DFT results

Crystal & Space group & Case & Theory & Strain energy [meV/atom] & Average in-plane stress (σxx + σyy)/2 (tensile > 0) [GPa] \\
\hline
Mo1 S8 W3 & Imm2 & ε_biax = -3% in the (010) plane & SevenNet-0+D3(BJ) (machine-learned potential) & 29.81 & -9.719 \\